unsupported (0001) film of hexagonal (P-3m1) La₂O₃, 6 cation layers thick, indexed on a 3.9 × 3.9 × 6.1 Å cell, 2×2 cell, bare, doped with 1 Si for La and 1 N for O per 53 Å² cell, dopants in the outermost cation layer | r²SCAN+rVV10 (remark: not checked against measurements; includes a lasting rearrangement of the host) | solution energy (taking up α-cristobalite and NH3 and giving off hexagonal La2O3 and H2O): 1.866 eV per Si | vacuum-level step change ΔΔE_vac (doped minus undoped, dopant side minus opposite side): -0.46 eV